Calculated properties

Crystal  Symmetry  Functional  Magnitude of the spin contribution to the uranium magnetic moment in the presence of SOC [μB]  net spin moment with SOC [μB per formula unit]
La2U2S9  No. 51  r2SCAN  1.65  3.52